| Crystal | Space group | Method | Hole-band spin splitting [meV] | Spin-splitting coefficient α<sub>VB</sub> [eV Å] | SOC-induced conduction-band spin splitting [meV] | Conduction-band spin-splitting constant α [eV Å] |
|---|---|---|---|---|---|---|
| Tl<sub>2</sub>PtI<sub>4</sub>Br<sub>2</sub> | C2/m, no. 12 | r²SCAN + spin-orbit coupling | 0.00 | 0.00 | 0.00 | 0.00 |
| rock-salt CsH | Fm-3m | r²SCAN + spin-orbit coupling | 0.00 | 0.00 | 0.00 | 0.00 |
| BaZrWN<sub>4</sub> (barium zirconium tungsten nitride) | P2<sub>1</sub>/m, no. 11 | r²SCAN + spin-orbit coupling | 0.00 | 0.00 | 0.00 | 0.00 |
| Chevrel-phase ThMo<sub>6</sub>S<sub>8</sub> | - | r²SCAN + spin-orbit coupling | 0.00 | 0.00 | 0.00 | 0.00 |